Calculations on Nb5Sn in Cmmm with DFT-PBEsol yield a Debye temperature from elastic constants of 312.0 K.
Calculations on sodium indium aluminum selenide (Na2InAlSe4) in I-4 with DFT-PBEsol yield a Debye temperature from elastic constants of 160.9 K.
Calculations on titanium vanadium tungsten nitride (TiVW2N4) in Amm2 with DFT-PBEsol yield a Debye temperature from elastic constants of 738.0 K.
With DFT-PBEsol, we obtain for cadmium mercury magnesium sulfide (CdHgMg4S6) in P3m1 a Debye temperature from elastic constants of 256.7 K.
Calculations on CaSnO3 in Cmcm with PET-OMAD-S (machine-learned potential) yield a Debye temperature from elastic constants of 514.6 K.
Calculations on Be2AsP7 in P1 with DFT-PBEsol yield a Debye temperature from elastic constants of 468.8 K.
Calculations on rubidium sodium zinc antimonide (RbNaZn2Sb2) in P-3m1 with DFT-PBEsol yield a Debye temperature from elastic constants of 223.3 K.
Calculations on cobalt bismuth sulfide (CoBiS) in Pmn21 with DFT-PBEsol yield a Debye temperature from elastic constants of 331.9 K.
Calculations on In2Ga3AlP6 in Pmm2 with PET-MAD-S 1.6 (machine-learned potential) yield a Debye temperature from elastic constants of 378.3 K.
With DFT-PBEsol, we obtain for Mg2La2Li2Si3Ge in C2 a Debye temperature from elastic constants of 375.4 K.
With DFT-PBEsol, we obtain for vanadium arsenide (VAs4) in C2/c a Debye temperature from elastic constants of 372.8 K.
With DFT-PBEsol, we obtain for Ta2Al3Pb intermetallic in Fmmm a Debye temperature from elastic constants of 271.8 K.
With BEEF-vdW, we obtain for TiMg2 intermetallic in P6/mmm a Debye temperature from elastic constants of 411.0 K.
With DFT-PBEsol, we obtain for cesium potassium cadmium phosphide (Cs2K2CdP2) in R-3m a Debye temperature from elastic constants of 144.6 K.
With DFT-PBEsol, we obtain for Mo3Al5 in Fmm2 (remark: doubtful: it relaxed to a cell whose proportions differ from the given one's by over 8%) a Debye temperature from elastic constants of 405.1 K.
Calculations on ZrRuPdGa intermetallic in I-4m2 with DFT-HSE06 yield a Debye temperature from elastic constants of 359.2 K.